When the PF3⁺ + RhH(PF3)3 + 2e⁻ fragmentation channel of gas-phase RhH(PF3)4 under electron impact is calculated with PBE0-D3(BJ)//ωB97X-D3(BJ) (remark: not checked against measurements), the thermochemical threshold Eth(0 K) is 12.59 eV.
When the gas-phase dissociative electron attachment e⁻ + CHF2CHF2 → CHF2CHF + F⁻ (parent molecule: 1,1,2,2-tetrafluoroethane) is calculated with PBE0-D3(BJ)//ωB97X-D3(BJ) (remark: not checked against measurements), the thermochemical threshold Eth(0 K) is 1.71 eV.
We ran r2SCAN-D4//ωB97X-D3(BJ) on the gas-phase ion-pair formation e⁻ + MoMeF2 → MoMeF⁺ + F⁻ + e⁻ (remark: not checked against measurements) and found that its thermochemical threshold Eth(0 K) is 10.31 eV.
We ran CCSD(T)//ωB97X-D3(BJ) on the gas-phase dissociative electron attachment e⁻ + InMeEt → InEt⁻ + CH3 (remark: not checked against measurements) and found that its thermochemical threshold Eth(0 K) is 0.88 eV.
When Br atom elimination from AlBr2 upon gas-phase electron capture to leave the AlBr⁻ anion is calculated with CCSD(T)//ωB97X-D3(BJ) (remark: not checked against measurements), the thermochemical threshold Eth(0 K) is 2.02 eV.
When Cl atom elimination from CoOCl upon gas-phase electron capture to leave the CoO⁻ anion is calculated with CCSD(T)//ωB97X-D3(BJ) (remark: not checked against measurements; some of this molecule's thresholds have a large triples correction; a ground state's spin is unsure), the thermochemical threshold Eth(0 K) is 2.47 eV.
We ran B2GP-PLYP-D3(BJ)//ωB97X-D3(BJ) on the gas-phase dissociative electron attachment e⁻ + AsH2(vinyl) → AsH(vinyl)⁻ + H (remark: not checked against measurements) and found that its thermochemical threshold Eth(0 K) is 1.67 eV.
When the gas-phase dissociative ionization e⁻ + c-C4H7F → C4H7⁺ (SMILES [CH]1CCC1) + F + 2 e⁻ (parent molecule: fluorocyclobutane) is calculated with ωB97M-V//ωB97X-D3(BJ), the thermochemical threshold Eth(0 K) is 11.84 eV.
We ran B2GP-PLYP-D3(BJ)//ωB97X-D3(BJ) on the dissociative (e,2e) reaction of gas-phase RhH(CO)4 leading to neutral Rh(CO)4 and the H⁺ ion (remark: not checked against measurements) and found that its thermochemical threshold Eth(0 K) is 16.44 eV.
We ran r2SCAN-D4//ωB97X-D3(BJ) on the polar dissociation of an isolated CH2FO molecule to CH2F⁺ and O⁻ by electron impact (parent molecule: fluoromethoxy radical) (remark: not checked against measurements) and found that its thermochemical threshold Eth(0 K) is 12.23 eV.
We ran CCSD(T)//ωB97X-D3(BJ) on the dissociative (e,2e) reaction of gas-phase InHI leading to neutral InI and the H⁺ ion (remark: not checked against measurements) and found that its thermochemical threshold Eth(0 K) is 14.42 eV.
When H atom elimination from GeH2(CF3) upon gas-phase electron capture to leave the GeH(CF3)⁻ anion is calculated with PBE0-D3(BJ)//ωB97X-D3(BJ) (remark: not checked against measurements), the thermochemical threshold Eth(0 K) is 0.56 eV.
When the gas-phase dissociative ionization e⁻ + Ir(acac)(CO)2 → Ir(acac)(CO)⁺ + CO + 2 e⁻ (acac: acetylacetonato) is calculated with ωB97M-V//ωB97X-D3(BJ) (remark: not checked against measurements; far from the other functionals), the thermochemical threshold Eth(0 K) is 10.15 eV.
When the gas-phase dissociative electron attachment e⁻ + Ta(NtBu)F → Ta(NtBu)⁻ + F is calculated with PBE0-D3(BJ)//ωB97X-D3(BJ) (remark: not checked against measurements), the thermochemical threshold Eth(0 K) is 5.57 eV.
When the gas-phase dissociative electron attachment e⁻ + CH2=CMeCOOMe → CH3OCO⁻ + CH3CCH2 (parent molecule: methyl methacrylate) is calculated with CCSD(T)//ωB97X-D3(BJ) (remark: not checked against measurements), the thermochemical threshold Eth(0 K) is 3.03 eV.
When the gas-phase electron-impact reaction e + Mn(O2CH) → Mn + O2CH⁺ + 2e with rearrangement of the cation is calculated with B2GP-PLYP-D3(BJ)//ωB97X-D3(BJ) (remark: not checked against measurements), the thermochemical threshold Eth(0 K) is 11.22 eV.